Te substituting for As (site 1 of 2) in La5As4Sb in Immm (1 in 12) was studied in DFT (LDA), where its density of electronic states g(E) within roughly 0.4 eV on either side of the Fermi level equals 0.169 states/eV per atom.

A Zn dopant on a Ni site (Zn_{Ni}) in hexagonal ScNi2Al3 in P63/mmc (1 of 16 replaced) was studied in DFT (PBEsol), where its density of electronic states g(E) within roughly 0.4 eV on either side of the Fermi level equals 0.424 states/eV per atom.

hexagonal Co4Cu in P-6m2 was studied in DFT (PBEsol), where its density of electronic states g(E) within roughly 0.4 eV on either side of the Fermi level equals 0.950 states/eV per atom, its DOS spin polarization near E_F equals -48.54 % and its maximum site-projected spin moment equals 1.595 Bohr magnetons.

Sc4SbTe3 in Cmmm was studied in DFT (r2SCAN), where its density of electronic states g(E) within roughly 0.4 eV on either side of the Fermi level equals 0.657 states/eV per atom.

monoclinic Pd3Au8 in C2/m was studied in r2SCAN+D3(BJ), where its density of electronic states g(E) within roughly 0.4 eV on either side of the Fermi level equals 0.282 states/eV per atom.

A Ta dopant on a Hf site (Ta_{Hf}) in tetragonal HfTiNi2Ge4 in P4mm (1 of 4 replaced) was studied in DFT (r2SCAN), where its density of electronic states g(E) within roughly 0.4 eV on either side of the Fermi level equals 0.644 states/eV per atom.

Ga substituting for Ge in Pd2Ge in I4/mmm (1 in 8) was studied in vdW-DF2, where its density of electronic states g(E) within roughly 0.4 eV on either side of the Fermi level equals 0.440 states/eV per atom.

Within hybrid DFT (HSE06), a neutral Te-on-W antisite (next to 6 Se) in TaWSe3Te in P3m1 (36-atom cell) (remark: doubtful: the cells may differ in a second way, such as a distortion that only some of them made, so their differences needn't come from the stated change) is found to have a density of electronic states g(E) within roughly 0.4 eV on either side of the Fermi level of 0.297 states/eV per atom.

A Ge dopant on a P site (Ge_{P}) (site 2 of 6) in monoclinic WMo3P6As2 in Cm (1 of 18 replaced) was studied in BEEF-vdW, where its density of electronic states g(E) within roughly 0.4 eV on either side of the Fermi level equals 0.231 states/eV per atom.

Within DFT (PBEsol), a Zn dopant on a Pt site (Zn_{Pt}) in monoclinic PtPd3P in C2/m (1 of 6 replaced) is found to have a density of electronic states g(E) within roughly 0.4 eV on either side of the Fermi level of 0.425 states/eV per atom.

Within HISS, a neutral O interstitial defect (O_{i}) in tetragonal BaAg2Al2 in P4/nmm (30 atoms per supercell) is found to have a density of electronic states g(E) within roughly 0.4 eV on either side of the Fermi level of 0.403 states/eV per atom.

Within HISS, a neutral Sc monovacancy (V_{Sc}) (next to 1 As, 2 Bi and 3 Se) in monoclinic Sc4BiAsSe2 in P2/m (32 atoms per supercell) is found to have a density of electronic states g(E) within roughly 0.4 eV on either side of the Fermi level of 0.292 states/eV per atom.

A neutral Ca monovacancy (V_{Ca}) in tetragonal CaLa2Zn in P4/mmm (32 atoms per supercell) was studied in DFT (r2SCAN), where its density of electronic states g(E) within roughly 0.4 eV on either side of the Fermi level equals 1.114 states/eV per atom.

Cd substituting for Zn in SrPt2ZnIn in I-4m2 (1 in 5) was studied in vdW-DF3-opt1, where its density of electronic states g(E) within roughly 0.4 eV on either side of the Fermi level equals 0.438 states/eV per atom.

Within hybrid DFT (HSE06), a Sb dopant on a Pd site (Sb_{Pd}) in L12 PdCu3 in Pm-3m (1 of 8 replaced) is found to have a density of electronic states g(E) within roughly 0.4 eV on either side of the Fermi level of 0.208 states/eV per atom.

tetragonal AuAgIn in I4mm was studied in DFT (r2SCAN), where its density of electronic states g(E) within roughly 0.4 eV on either side of the Fermi level equals 0.310 states/eV per atom.

Within DFT (r2SCAN), monoclinic Cu3Ga8Ge4 in C2 is found to have a density of electronic states g(E) within roughly 0.4 eV on either side of the Fermi level of 0.277 states/eV per atom and a ΔE_mix vs. P3121 CuGe4 and P3121 CuGa4 of -44.03 meV per atom.

monoclinic SnPb2Ge2Si in Cm was studied in DFT (PBEsol), where its density of electronic states g(E) within roughly 0.4 eV on either side of the Fermi level equals 0.187 states/eV per atom and its ΔE_mix vs. Cm SnGe4Si and Cm SnPb4Si equals 52.82 meV per atom.

monoclinic LaRhSb2 in C2/m was studied in DFT (r2SCAN), where its density of electronic states g(E) within roughly 0.4 eV on either side of the Fermi level equals 0.709 states/eV per atom.

Within DFT (PBEsol), a neutral Sn-on-Al antisite (4-fold site) in Ba3Sr2Al5Sn in P-6m2 (33-atom cell) is found to have a density of electronic states g(E) within roughly 0.4 eV on either side of the Fermi level of 0.496 states/eV per atom.

Within DFT (r2SCAN), monoclinic RhPtCu2 in Cm is found to have a density of electronic states g(E) within roughly 0.4 eV on either side of the Fermi level of 0.934 states/eV per atom.

Within DFT (r2SCAN), tetragonal TaVSi2AsP in P4mm is found to have a density of electronic states g(E) within roughly 0.4 eV on either side of the Fermi level of 0.238 states/eV per atom and a ΔE_mix vs. P4mm TaVSi2As2 and P4mm TaVSi2P2 of 28.16 meV per atom.

Within DFT (PBEsol), orthorhombic FeCo4Pt5 in Pmmm is found to have a density of electronic states g(E) within roughly 0.4 eV on either side of the Fermi level of 1.109 states/eV per atom, a DOS spin polarization near E_F of -52.28 % and a maximum site-projected spin moment of 2.952 Bohr magnetons.

Al substituting for Ge in Ti3Ir2Ge3 in P-62m (1 in 9) was studied in DFT (PBEsol), where its density of electronic states g(E) within roughly 0.4 eV on either side of the Fermi level equals 0.627 states/eV per atom.